DFT results

formula & case & theory & remark & result \\
\hline
amorphous form of Ga$_2$O$_3$ & O atom (bonded to 3 Ga; 3.06 Å from the defect) at interstitial H (charge -1; as a hydroxyl; nearest metals Ga at 2.4 Å, Ga at 2.4 Å, Ga at 2.6 Å, Ga at 2.6 Å and Ga at 2.6 Å) & LAK on r2SCAN geometries & such values missed their lab check; a learned potential made the glass; metals trap two of the electrons; includes a lasting rearrangement of the glass & quadrupole coupling C_Q of ¹⁷O 5.75 MHz \\
amorphous 2:1:1 indium-gallium-zinc oxide & O atom (bonded to 1 In, 1 Ga and 2 Zn at 1.95 to 2.17 Å), defect-free, quenched sample 8 & LAK on r2SCAN geometries & such values missed their lab check; a learned potential made the glass & quadrupole coupling C_Q of ¹⁷O 2.94 MHz \\
non-crystalline In-Ga oxide of metal composition In:Ga = 1:5 & O atom (bonded to 1 In and 2 Ga; 3.54 Å from the defect) at an O vacancy holding one H (charge -1; as H on metal; the missing O was bonded to 1 In and 2 Ga; nearest metals Ga at 1.4 Å, Ga at 1.6 Å, In at 2.4 Å, Ga at 2.9 Å and Ga at 3.4 Å) & HSE06 on r2SCAN geometries & such values missed their lab check; a learned potential made the glass; metals trap two of the electrons, and in HSE06 such forms are almost never as stable as charge +1; the sign means little, as η is near 1 & quadrupole coupling C_Q of ¹⁷O 5.28 MHz \\
amorphous 2:1:3 indium-gallium-zinc oxide & O atom (of a hydroxyl; neighbours Zn at 2.06 Å (which has 4 O), In at 2.08 Å (5 O), Zn at 2.26 Å (5 O); H at 1.039 Å; 1.04 Å from the defect) at an O vacancy holding two H (charge +2; as one H on metal and a hydroxyl; the missing O was bonded to 3 In and 1 Zn; nearest metals In at 2.0 Å, Zn at 2.3 Å, In at 2.4 Å, In at 2.8 Å and Zn at 2.8 Å) & r2SCAN & such values missed their lab check; a learned potential made the glass & quadrupole coupling C_Q of ¹⁷O 3.62 MHz; field-gradient asymmetry η 0.31 \\
non-crystalline Ga-Zn oxide of metal composition Ga:Zn = 1:2 & O atom (bonded to 1 Ga and 3 Zn; to 1 Ga and 2 Zn without the defect; 2.82 Å from the defect) at an O vacancy holding two H (charge 0; as two H on metals; the missing O was bonded to 1 Ga and 3 Zn; nearest metals Ga at 1.8 Å, Zn at 2.1 Å, Zn at 2.2 Å, Zn at 3.1 Å and Zn at 3.2 Å) & r2SCAN & such values missed their lab check; a learned potential made the glass; includes a lasting rearrangement of the glass & quadrupole coupling C_Q of ¹⁷O 4.84 MHz; field-gradient asymmetry η 0.50 \\
amorphous In-Ga-Zn oxide (In:Ga:Zn = 1:4:1) & O atom (bonded to 1 In and 2 Ga at 1.85 to 2.07 Å), defect-free, quenched sample 6 & LAK on r2SCAN geometries & such values missed their lab check; a learned potential made the glass & quadrupole coupling C_Q of ¹⁷O 5.51 MHz \\
amorphous form of In$_2$O$_3$ & O atom (bonded to 4 In; 3.64 Å from the defect) at an O vacancy (charge +2; the missing O was bonded to 4 In; nearest metals In at 2.1 Å, In at 2.1 Å, In at 2.6 Å, In at 3.0 Å and In at 3.5 Å) & HSE06 on r2SCAN geometries & such values missed their lab check; a learned potential made the glass & quadrupole coupling C_Q of ¹⁷O 5.39 MHz \\
amorphous In-Ga-Zn oxide (In:Ga:Zn = 2:3:1) & O atom (bonded to 2 In and 2 Ga at 1.96 to 2.35 Å), defect-free, quenched sample 3 & r2SCAN with semicore states & such values missed their lab check; a learned potential made the glass & quadrupole coupling C_Q of ¹⁷O -3.79 MHz \\
non-crystalline In-Zn oxide of metal composition In:Zn = 2:1 & O atom (bonded to 3 In and 1 Zn; 2.78 Å from the defect) at an O vacancy (charge +2; the missing O was bonded to 3 In and 1 Zn; nearest metals In at 2.3 Å, Zn at 2.4 Å, In at 2.7 Å, In at 2.8 Å and In at 3.0 Å) & r2SCAN & such values missed their lab check; a learned potential made the glass; includes a lasting rearrangement of the glass & quadrupole coupling C_Q of ¹⁷O 0.70 MHz; field-gradient asymmetry η 0.84 \\
non-crystalline In-Zn oxide of metal composition In:Zn = 1:2 & O atom (bonded to 2 In and 2 Zn; 2.80 Å from the defect) at an O vacancy holding two H (charge +2; as one H on metal and a hydroxyl; the missing O was bonded to 2 In and 1 Zn; nearest metals Zn at 1.9 Å, In at 2.0 Å, In at 2.0 Å, In at 3.2 Å and Zn at 3.9 Å) & r2SCAN & such values missed their lab check; a learned potential made the glass & quadrupole coupling C_Q of ¹⁷O 2.80 MHz; field-gradient asymmetry η 0.32 \\
non-crystalline In-Ga oxide of metal composition In:Ga = 1:2 & O atom (bonded to 1 In and 2 Ga at 1.83 to 2.11 Å), defect-free, quenched sample 8 & LAK on r2SCAN geometries & such values missed their lab check; a learned potential made the glass & quadrupole coupling C_Q of ¹⁷O 4.75 MHz \\
amorphous In-Ga-Zn oxide (In:Ga:Zn = 1:2:1) & O atom (bonded to 3 Ga; 3.69 Å from the defect) at interstitial H (charge -1; as a hydroxyl; nearest metals In at 2.6 Å, In at 2.6 Å, Ga at 2.7 Å, Ga at 2.8 Å and Ga at 3.0 Å) & r2SCAN & such values missed their lab check; a learned potential made the glass; metals trap two of the electrons, and in HSE06 such forms are almost never as stable as charge +1; includes a lasting rearrangement of the glass & quadrupole coupling C_Q of ¹⁷O 5.23 MHz; field-gradient asymmetry η 0.48 \\
non-crystalline In-Ga oxide of metal composition In:Ga = 1:1 & O atom (bonded to 1 In and 3 Ga; 2.63 Å from the defect) at an O vacancy holding one H (charge +1; as H on metal; the missing O was bonded to 2 In and 2 Ga; nearest metals Ga at 2.1 Å, In at 2.2 Å, Ga at 2.4 Å, In at 2.9 Å and In at 3.4 Å) & HSE06 on r2SCAN geometries & such values missed their lab check; a learned potential made the glass; the structure isn't a minimum in HSE06 & quadrupole coupling C_Q of ¹⁷O 2.43 MHz \\
non-crystalline In-Zn oxide of metal composition In:Zn = 5:1 & O atom (bonded to 4 In; 3.07 Å from the defect) at an O vacancy (charge 0; the missing O was bonded to 4 In; nearest metals In at 1.9 Å, In at 2.3 Å, In at 2.5 Å, In at 2.7 Å and Zn at 3.1 Å) & HSE06 on r2SCAN geometries & such values missed their lab check; a learned potential made the glass; it may ionize in a larger cell & quadrupole coupling C_Q of ¹⁷O 2.89 MHz \\
amorphous In-Zn oxide (In:Zn = 1:3) & O atom (bonded to 2 In and 2 Zn at 2.01 to 2.16 Å), defect-free, quenched sample 7 & r2SCAN with semicore states & such values missed their lab check; a learned potential made the glass & quadrupole coupling C_Q of ¹⁷O -3.48 MHz \\
amorphous 5:1:3 indium-gallium-zinc oxide & O atom (bonded to 1 Ga and 2 Zn; 2.57 Å from the defect) at an O vacancy holding two H (charge 0; as two H on metals; the missing O was bonded to 2 In and 2 Zn; nearest metals In at 2.1 Å, Zn at 2.3 Å, In at 2.4 Å, Zn at 2.6 Å and Zn at 3.7 Å) & LAK on r2SCAN geometries & such values missed their lab check; a learned potential made the glass & quadrupole coupling C_Q of ¹⁷O 4.90 MHz \\
amorphous 10:1:1 indium-gallium-zinc oxide & O atom (bonded to 3 In; 3.02 Å from the defect) at interstitial H (charge +1; as a hydroxyl; nearest metals Zn at 2.5 Å, In at 2.8 Å, In at 2.9 Å, In at 2.9 Å and In at 3.0 Å) & HSE06 on r2SCAN geometries & such values missed their lab check; a learned potential made the glass & quadrupole coupling C_Q of ¹⁷O 3.74 MHz \\
amorphous In-Ga-Zn oxide (In:Ga:Zn = 2:1:2) & O atom (bonded to 1 In and 2 Zn at 1.87 to 2.01 Å), defect-free, quenched sample 7 & LAK on r2SCAN geometries & such values missed their lab check; a learned potential made the glass & quadrupole coupling C_Q of ¹⁷O 4.53 MHz \\
non-crystalline Ga-Zn oxide of metal composition Ga:Zn = 2:1 & O atom (bonded to 2 Ga and 1 Zn; 3.87 Å from the defect) at interstitial H (charge +1; as a hydroxyl; nearest metals Ga at 2.3 Å, Zn at 2.6 Å, Zn at 2.6 Å, Ga at 3.1 Å and Zn at 3.1 Å) & LAK on r2SCAN geometries & such values missed their lab check; a learned potential made the glass & quadrupole coupling C_Q of ¹⁷O 4.87 MHz \\
non-crystalline Ga-Zn oxide of metal composition Ga:Zn = 5:1 & O atom (bonded to 2 Ga and 1 Zn; 2.91 Å from the defect) at an O vacancy with one H 2.2 Å away (charge -1; as H on metal; the missing O was bonded to 2 Ga and 1 Zn; the metals nearest to the vacant site are Ga at 1.4 Å, Ga at 1.6 Å, Zn at 2.4 Å, Ga at 2.7 Å and Zn at 3.1 Å) & r2SCAN & such values missed their lab check; a learned potential made the glass; metals trap two of the electrons & quadrupole coupling C_Q of ¹⁷O 5.00 MHz; field-gradient asymmetry η 0.74 \\
amorphous In-Ga oxide (In:Ga = 3:1) & O atom (bonded to 1 In and 2 Ga; 3.41 Å from the defect) at two interstitial H from a split H2 (charge 0; as one H on metal and a hydroxyl; the metals nearest to either H are In at 1.9 Å, In at 2.4 Å, Ga at 2.4 Å, In at 2.5 Å and In at 2.9 Å) & r2SCAN & such values missed their lab check; a learned potential made the glass & quadrupole coupling C_Q of ¹⁷O 4.81 MHz; field-gradient asymmetry η 0.75 \\
non-crystalline Ga-Zn oxide of metal composition Ga:Zn = 1:1 & O atom (bonded to 2 Ga and 1 Zn at 1.84 to 2.03 Å), defect-free, quenched sample 8 & r2SCAN with semicore states & such values missed their lab check; a learned potential made the glass & quadrupole coupling C_Q of ¹⁷O 5.47 MHz \\
non-crystalline In-Zn oxide of metal composition In:Zn = 1:1 & O atom (bonded to 2 In and 2 Zn; 3.25 Å from the defect) at interstitial H (charge -1; as a hydroxyl; nearest metals In at 2.6 Å, Zn at 2.6 Å, In at 2.6 Å, In at 2.9 Å and Zn at 2.9 Å) & r2SCAN & such values missed their lab check; a learned potential made the glass; metals trap two of the electrons, and in HSE06 such forms are almost never as stable as charge +1; includes a lasting rearrangement of the glass & quadrupole coupling C_Q of ¹⁷O -2.75 MHz; field-gradient asymmetry η 0.60 \\
amorphous 5:1:6 indium-gallium-zinc oxide & O atom (bonded to 2 In and 2 Zn; 3.44 Å from the defect) at an O vacancy with one H 2.4 Å away (charge -1; as H on metal; the missing O was bonded to 1 In and 2 Zn; the metals nearest to the vacant site are Zn at 1.5 Å, Zn at 1.6 Å, In at 2.4 Å, Zn at 2.8 Å and Zn at 2.9 Å) & LAK on r2SCAN geometries & such values missed their lab check; a learned potential made the glass; it may ionize in a larger cell; metals trap two of the electrons, and in HSE06 such forms are almost never as stable as charge +1 & quadrupole coupling C_Q of ¹⁷O 1.23 MHz \\